[GGA-PBEsol] YV2Co2 (space group I4/mmm): average DOS within approximately ±0.2 eV of the Fermi level = 0.746 states/eV per atom
[optPBE-vdW] Mn₃Pt₂Pd₅ (space group P4/mmm, #123): net magnetic moment μ = 1.37 μB per atom
[rVV10] C4H5NO4S (space group P-1): hole eff. mass (directional harmonic avg.) = 4.340 m₀
[HSE] Cd₈Pb (space group I4/mmm, #139) (remark: doubtful): average DOS within approximately ±0.2 eV of the Fermi level = 0.269 states/eV per atom
[r²SCAN+SOC] CuAuLi₈ (space group I4₁/a, #88), +0.5% (001) biaxial strain: average DOS within approximately ±0.4 eV of the Fermi level = 0.340 states/eV per atom
[rev-vdW-DF2] AuS₂Cl (space group C222₁, #20), +1% [100] uniaxial strain (remark: doubtful: two programs disagree under rev-vdW-DF2): m_e* = 0.50 m₀
[SevenNet-l3i5 (machine-learned potential)] La₃Co₂Sn₇ (space group Cmmm, #65): E_form = -0.59 eV/atom
[r²SCAN] K₄NiO₄ (space group C2/m, #12), ferromagnetic order: cell volume per atom = 17.5 Å^3/atom